| Compound | Symmetry | System | Functional | Remark | Result |
|---|---|---|---|---|---|
| the reaction NO* → N* + O* on Ir(111) | - | - | rev-vdW-DF2 | this method missed its lab check | activation barrier relative to the adsorbed reactant 1.24 eV |
| amorphous In-Ga-Zn-O (In:Ga:Zn = 3:1:2) | - | metal with a share of the trapped electrons at an O vacancy (charge 0) | HSE06 ΔSCF on r2SCAN geometries | not checked against measurements; a learned potential made the glass; some sites may ionize in a larger cell; some sites include a lasting rearrangement of the glass | ΔE<sub>B</sub>(In 3d) relative to the In average in the defect-free film (mean of the 7 sites coordinated to 5 O) -0.42 eV |
| the second transition state in the aqueous cleavage of the Si-C bond of SiF3-CH3 (a cluster model of a low-k organosilicate) by water | - | 4 further explicit waters, in pure water, associative path; at this point: H transfer | ωB97M-V/SMD//B3LYP-D4 | - | Si–C(leaving group) Wiberg bond index 0.79; central Si atomic charge (IAO) 1.93 e; intrinsic atomic orbital (IAO) charge of the departing carbon -0.94 e |
| CH<sub>3</sub>CCH adsorbed on the Al/Co termination of CoAl(110) | - | - | detailed balance with unit sticking on optB88-vdW//rev-vdW-DF2 | the same calculation in rev-vdW-DF2 missed its lab check on binding energies | log10 of the rate constant for desorption in s⁻¹ at 200 °C -11.5; log10 of the rate constant for desorption in s⁻¹ at 300 °C -6.4; log10 of the rate constant for desorption in s⁻¹ at 400 °C -2.9 |
| gas-phase reaction Pt(CO)3(SMe2) → Pt(CO)2(SMe2) + CO | - | - | a collision-limit estimate on CCSD(T)//PBE0-D3(BJ) | not checked against measurements; at the collision or kT/h limit | log10 k<sub>∞</sub> (s⁻¹), upper bound, 400 °C 13.1 |
| gaseous RuH2F⁺ | - | quintet, rearranged, cation of: fluorodihydridoruthenium | ωB97X-D3(BJ) | - | stockholder (Hirshfeld) charge on Ru 0.98 e; net charge on each H atom from Hirshfeld population analysis 0.10 e; stockholder (Hirshfeld) charge on F -0.17 e; Hirshfeld atomic spin population of ruthenium 3.58; integrated spin density on each H atom (Hirshfeld partitioning) 0.03; Hirshfeld atomic spin population of fluorine 0.36 |
| gas-phase dissociative electron attachment e⁻ + MoO2(NEt2) → MoO(NEt2)⁻ + O | - | - | r2SCAN-D4//ωB97X-D3(BJ) | not checked against measurements | minimum energy thermochemically required for the reaction at 0 K 6.22 eV |
| Mo(NH<sub>2</sub>)F<sub>5</sub>* → Mo(HF)(NH)F<sub>4</sub>* on the Mo/N-terminated β-Mo<sub>2</sub>N(001) surface | - | - | rev-vdW-DF2 | this method missed its lab check; only an estimate, as no saddle converged; further bonds break past the saddle; the top lies below the separated reactants or products | activation barrier relative to the adsorbed reactant 0.60 eV |
| amorphous InGaZnO4 (cooled at 3 K/ps) | - | Zn atom (neighbours O at 1.89, 1.98 and 2.00 Å; nearest metal Ga at 2.78 Å; 2.04 Å from the defect) at an O vacancy (charge +1; the missing O was bonded to 1 Ga and 2 Zn; nearest metals Ga at 1.5 Å, Zn at 2.0 Å, Zn at 2.0 Å, Ga at 2.9 Å and Ga at 3.0 Å) | LAK on r2SCAN geometries | not checked against measurements; a learned potential made the glass; the isotropic part lacks core polarization; this form is never the stable one in HSE06 | ⁶⁷Zn Fermi contact coupling constant 70.0 MHz; ⁶⁷Zn hyperfine tensor eigenvalue closest to zero 62.0 MHz; zinc-67 principal hyperfine parameter A of intermediate magnitude 64.0 MHz; ⁶⁷Zn hyperfine coupling A<sub>zz</sub> (largest-magnitude principal value) 86.0 MHz |
| the aqueous cleavage of the Si-C bond of Si(OH)3-CH2SiH3 (a cluster model of SiC or SiCO) by water | - | 3 further explicit waters, in pure water, associative path | DLPNO-CCSD(T)/CBS//B3LYP-D4 plus ωB97M-V/SMD solvation | this method missed its lab check; in ωB97M-V/SMD it lies below a neighboring minimum, so is no barrier from that side | G<sub>rel</sub> of the 1st TS (Si–O formation with 2-fold H transfer, 25 °C, separated reactants as reference) 119.9 kJ/mol |
| Co + Hf system (two neutral atoms in free space) | - | lowest electronic state found, classical scattering by the repulsive part of the potential, by centre-of-mass energy | scalar-relativistic ωB97M-V | not checked against measurements | momentum-transfer cross section at 100 eV 3.84 Å²; momentum-transfer cross section at 300 eV 2.56 Å²; momentum-transfer cross section at 1000 eV 1.52 Å²; momentum-transfer cross section at 3000 eV 0.852 Å² |
| ditantalum nitride | #164 | randomly distributed substitutional H on N sites, 12.1 per 100 lattice sites, or 36% of the N sites, atoms at rest, averaged over directions | r2SCAN + Kubo-Greenwood on PBEsol geometries | not checked against measurements; a cell changed shape, which a film might not allow | residual resistivity ρ<sub>0</sub> 129 μΩ cm; residual electrical resistivity normalized by defect concentration 11 μΩ cm per % of sites |
| CsCl-type IrAl(100), Al termination, smooth bare surface | - | primitive surface cell | PBEsol with spin–orbit coupling + Boltzmann transport | the same calculation in r2SCAN missed its lab check on pure metals | 1 − p, with p the Fuchs specularity parameter (0 for specular reflection) 0.054; thickness-normalised excess resistivity Δρ·d for one surface of a thick film 2.76 μΩ cm nm; surface diffuseness 1 − p of the unrelaxed structure (0 = fully specular) 0.106; resistivity increase due to surface scattering times film thickness, per surface, for thick films with specularity set to zero 50.92 μΩ cm nm |
| amorphous indium zinc oxide (1:1 In:Zn) with one O replaced by N | - | charge -1, as a nitride ion, with N bonded to Zn at 1.89 Å, Zn at 1.95 Å, In at 2.06 Å, In at 2.09 Å | r²SCAN | a learned potential made the glass | highest harmonic frequency from a partial Hessian of the defect atoms only 648 cm^-1; Bader charge of that N -1.50 e |
| gas-phase ion-pair formation e⁻ + InMe2(SiCl3) → InMe(SiCl3)⁺ + CH3⁻ + e⁻ | - | - | B2GP-PLYP-D3(BJ)//ωB97X-D3(BJ) | not checked against measurements | minimum energy thermochemically required for the reaction at 0 K 8.91 eV |
| amorphous HfO2 with 6.7 OH per nm² | - | (cyclopentadienyl)tris(dimethylamido)hafnium adsorbed on a full inhibitor layer of methanethiol (bound by MeSH + OH* → CH3S* + H2O; 3.3 per nm²), 1.19 nm² cell | rev-vdW-DF2//r2SCAN+rVV10 | not checked against measurements; one patch of a glass that a learned potential made | adsorption energy for molecular (undissociated) adsorption, negative if favorable -0.88 eV |
| C interstitial at the Σ5 (310)[001] symmetric tilt grain boundary in CsCl-type NiAl | - | one solute atom per 0.78 nm² | GGA-PBEsol | not checked against measurements | Rice-Wang embrittlement energy per solute atom, signed negative for embrittlers and positive for cohesion enhancers, solute not redistributed after cleavage 0.11 eV |
| gas-phase electron–CrOF<sub>2</sub> collision process yielding the CrOF⁺ fragment ion, a neutral F atom and 2 free electrons | - | - | CCSD(T)//ωB97X-D3(BJ) | not checked against measurements; some of this molecule's thresholds have a large triples correction; spin-contaminated | minimum energy thermochemically required for the reaction at 0 K 14.39 eV |
| CO<sub>2</sub> adsorbed on the (10-12) facet of NbSi<sub>2</sub> with Si as the terminating layer | - | - | rev-vdW-DF2 | the surface itself rearranges; some starts fell apart, so it may be short-lived | shortest C-Si distance (adsorbate C, surface Si) 1.95 Å; shortest O-Nb distance (adsorbate O, surface Nb) 2.14 Å; longest oxygen-carbon bond length in the adsorbate 1.40 Å |
| indium gallium oxide (amorphous, 1 In per 5 Ga) | - | Ga atom (bonded to 5 O; 2.54 Å from the defect) at interstitial H (charge +1; as a hydroxyl; nearest metals Ga at 2.5 Å, Ga at 2.5 Å, Ga at 2.7 Å, Ga at 2.8 Å and Ga at 3.1 Å) | LAK on r2SCAN geometries | such values missed their lab check; a learned potential made the glass | quadrupole interaction constant C_Q of the ⁷¹Ga nucleus 10.5 MHz |
| Os<sub>5</sub>Sc<sub>2</sub>B<sub>4</sub> | #55 | r2SCAN structure, axes c < a < b | HSE06 + Boltzmann transport with a constant mean free path | not checked against measurements; its Fermi surface is small, so slight doping could change this greatly | orbital contribution to the transverse MR ratio (3-axis avg., B·λ = 100 T·nm) 1.6 %; orbital contribution to the transverse MR ratio (3-axis avg., B·λ = 1000 T·nm) 84 %; longitudinal Lorentz-force magnetoresistance Δρ/ρ<sub>0</sub> (three-axis mean, B × mean free path = 100 T nm) 0.77 %; longitudinal Lorentz-force magnetoresistance Δρ/ρ<sub>0</sub> (three-axis mean, B × mean free path = 1000 T nm) 16 % |
| C + Cs system (two neutral atoms in free space) | - | lowest electronic state found, the interaction energy over the bare nuclei's repulsion | scalar-relativistic r2SCAN | not checked against measurements | screening function φ(0.45 Å) 0.0895; screening function φ(0.5 Å) 0.0743; screening function φ(0.6 Å) 0.0515; screening function φ(0.7 Å) 0.0367; screening function φ(0.8 Å) 0.0270; screening function φ(0.9 Å) 0.0201 |
| Sc in place of Ga paired with a vacancy of N at the 180° domain wall on (10-10) in wurtzite GaN | - | the zigzag inversion boundary IDB*, charge +1, defect at (0.333, 0.667, 0) and (0.333, 0.667, -0.5) of the non-polar parent's cell, one defect per 99 Å² of wall, wall moving held flat | r2SCAN on r2SCAN+rVV10 geometries | not checked against measurements; uncorrected for its images' field, which can attract the wall | E<sub>a</sub> for the wall step through the defect, easier direction 3.071 eV; barrier to the wall stepping through the defect in the less favourable direction 3.437 eV; overall migration barrier of the domain wall past the defect in the easier direction 3.827 eV; maximum cumulative energy rise as the domain wall passes the defect, harder direction 3.864 eV |
| indium zinc oxide (amorphous, 5 In per 1 Zn) | - | Zn atom (neighbours O at 1.87, 1.93, 1.99 and 2.00 Å; nearest metal Zn at 2.92 Å; 2.75 Å from the defect) at interstitial H (charge +1; as a hydroxyl; nearest metals Zn at 2.2 Å, In at 2.5 Å, In at 2.5 Å, Zn at 2.7 Å and In at 2.8 Å) | LAK ΔSCF on r2SCAN geometries | not checked against measurements; a learned potential made the glass; without the cell's charged background, about 0.2 eV higher per unit of positive charge | Zn 2p chemical shift in binding energy, referenced to the average of all Zn sites in the defect-free film -0.35 eV |